Calculated properties

| Crystal | Symmetry | Theory | Wavelength of the dip in reflectivity [nm] | Reflectance R(λ_dip) [%] |
|---|---|---|---|---|
| Fe3Rh4Si | I4/mmm, #139 | r²SCAN | 720 | 51 |
| Ca2Pd4ScSn3 | P-4m2, #115 | r²SCAN | 520 | 46 |